First-principles data

Compound & Functional & Optical permittivity ε$_{opt}$ \\
\hline
cubic sodium wolframate & PBE0 & 2.63 \\